Calculated properties

According to GGA-PBEsol, GaInSc₃Zr (P3m1, no. 156) (remark: doubtful: it includes the strain energy of another functional's geometry) has an energy of mixing from Sc4InGa and Zr4InGa in the P-6m2 structure of 8.273 meV/atom.